First-principles data

At the GGA-PBEsol level, a (100)-oriented surface of magnesium silver gallium selenide (Mg2AgGaSe4) (space group I-42m) (thickness t = 14.9 Å) shows a surface energy of 0.72 J/m^2.
According to r²SCAN, a neutral Co vacancy defect (VCo) (site 1 of 3) in NbWMoCo5 intermetallic (space group Amm2) (32-atom supercell, referenced to the pure elements) (remark: doubtful) has a formation energy E_f of 1.01 eV.
At the HSE12 level, Ag4Al5 intermetallic (space group P-1) shows a density of states N(E) averaged over approximately EF ± 0.2 eV of 0.243 states/eV per atom.
At the r²SCAN+D4 level, strontium copper oxide (SrCu2O3) (space group Pmmn) shows a density of states N(E) averaged over approximately EF ± 0.4 eV of 0.297 states/eV per atom.
At the HSE level, potassium manganese fluoride (K2MnF5) (space group P4/mmm) (remark: not the ground state) shows a GH of 8.66 GPa, a polycrystalline Young's modulus (Hill) of 23.13 GPa, a second-order elastic constant C11 of 40.57 GPa, a second-order elastic constant C12 of 4.96 GPa, a second-order elastic constant C13 of 10.85 GPa and a second-order elastic constant C44 of 3.04 GPa.
At the HSE level, P at the O position (PO) (next to 3 Ca and 3 Mg) in calcium magnesium oxide (Ca2MgO3) (space group P-3m1) (on 1 of 12 sublattice sites) shows a calculated widest band gap in the vicinity of the Fermi level of 2.469 eV, a calculated E_gap (HOMO-LUMO) of 1.062 eV, a M_tot per cell of 1 μB and a largest on-site spin moment of 0.445 μB.
According to r²SCAN, Al at the Cd position (AlCd) (site 3 of 3) in AsCd3I3 (space group Pm) (on 1 of 12 sublattice sites) has a substitution energy of 0.92 eV.
At the MACE-MPA-0 (machine-learned potential) level, ZrCuSn intermetallic (space group Pnma) shows an enthalpy of formation of -0.41 eV atom⁻¹.
At the MACE-MPA-0 (machine-learned potential) level, MoNi8 intermetallic (space group I4/mmm) shows a wavenumber of the lowest-lying optical phonon at the Brillouin zone centre (negative if imaginary) of 146.3 cm^-1.
At the HSE06+D3 level, an atomically thin sheet of I6Li2Se (space group R-3) (3 ML) shows an ionisation energy of 6.95 eV.
At the PET-OMAD-S (machine-learned potential) level, a neutral As vacancy defect (VAs) (next to 3 Al and 3 In) in indium aluminum arsenide (In3AlAs4) (space group R-3m) (32-atom supercell, referenced to the pure elements) shows a formation energy E_f of 0.69 eV.
At the HSE level, the (010) surface of Pb4SnS2Se3 (space group Cm) (4.2 Å film) shows a calculated bandgap of 2.01 eV.
At the N12-SX level, a (001)-oriented surface of Ta4In intermetallic (space group I4/m) (thickness t = 6.9 Å) shows a calculated bandgap of 0.00 eV.
At the HSE level, Nb substituting for Si in Cu2ZnSiSe4 (space group Pmn21) (1 in 4) shows a calculated widest band gap in the vicinity of the Fermi level of 1.295 eV, a calculated E_gap (HOMO-LUMO) of 1.295 eV, a M_tot per cell of 1 μB and a largest on-site spin moment of 0.721 μB. As measured, undoped Cu2ZnSiSe4 (orthorhombic, wurtzite-derived, Pmn21) has a band gap of 2.2 eV.
According to HSE, Hf at the Ta position (HfTa) in tantalum phosphide (TaP) (space group I41md) (on 1 of 18 sublattice sites) (remark: doubtful: it includes the strain energy of another functional's geometry) has a substitution energy of -0.39 eV.
At the r²SCAN+SOC level, the (010) surface of HfIrAl2 (space group Cmcm) (4.8 Å film) (remark: doubtful: it includes the strain energy of another functional's geometry) shows a surface energy of 2.05 J/m^2.
According to GGA-PBEsol, the (100) surface of Sc3SiSe (space group P21/m) (14.9 Å film) has a surface energy of 0.95 J/m^2.
According to LAK, a (110)-oriented surface of beryllium oxide (BeO) (space group F-43m) (thickness t = 10.8 Å) has an electron affinity (EA) of 1.17 eV. Experimentally, BeO (P63mc) has an electron affinity of 1.5 eV.
At the GGA-PBEsol level, a (010)-oriented surface of Ag5Cu intermetallic (space group Amm2) (thickness t = 8.4 Å) shows a density of states N(E) averaged over approximately EF ± 0.2 eV of 0.328 states/eV per atom.
At the GGA-PBEsol level, As at the Zn position (AsZn) in wolframite-type O4WZn (on 1 of 4 sublattice sites) shows a substitution energy of 2.65 eV.
According to r²SCAN, a neutral Sc-on-Ge antisite in ScZn2Ge (space group P4/mmm) (32-atom cell) has a density of states N(E) averaged over approximately EF ± 0.4 eV of 0.396 states/eV per atom.
According to r²SCAN+SOC, SrZnGa2 (space group Cmcm) has a density of states N(E) averaged over approximately EF ± 0.2 eV of 0.319 states/eV per atom.
At the r²SCAN level, Au at the Si position (AuSi) (site 2 of 2) in two-layer pseudowollastonite (CaO3Si) (on 1 of 6 sublattice sites) shows a substitution energy of 11.80 eV.
At the HSE level, a (110)-oriented surface of BaCuBi intermetallic (space group I41md) (thickness t = 10.0 Å) shows an electron affinity (EA) of 2.96 eV.
According to r²SCAN, Ga4P3Sb (space group Cm) has a cell volume per atom of 22.2 Å3/atom.
At the HSE level, a (100)-oriented surface of barium silver copper antimonide (BaAgCuSb2) (space group P4/nmm) (thickness t = 9.4 Å) shows a work function Φ of 4.03 eV.
According to HSEsol, a (110)-oriented surface of Co3Pt5 intermetallic (space group P4/mmm) (thickness t = 3.8 Å) has a calculated bandgap of 0.00 eV.
At the HSE12 level, calcium platinum palladium germanide (CaPtPdGe2) (space group I-4m2) shows a calculated bandgap of 0.00 eV.
At the GGA-PBEsol level, GeNi2Si (space group P21) shows a density of states N(E) averaged over approximately EF ± 0.4 eV of 0.416 states/eV per atom and a formation energy referenced to the P213 phases of NiSi and NiGe of 20.51 meV per atom.
According to r²SCAN, As5Ga4In2Sb (space group C2) has a lattice parameter a of 17.61 Å, a unit-cell edge length b of 5.904 Å and a c lattice constant of 5.893 Å.
According to HISS, Cu2Al3 intermetallic (space group Fmmm) has a density of states N(E) averaged over approximately EF ± 0.4 eV of 0.271 states/eV per atom.
According to SOGGA, Pb at the Al position (PbAl) (site 1 of 2) in Al4GaN2P3 (space group I-4m2) (on 1 of 20 sublattice sites) has a M_tot per cell of 0.926 μB and a largest on-site spin moment of 0.114 μB.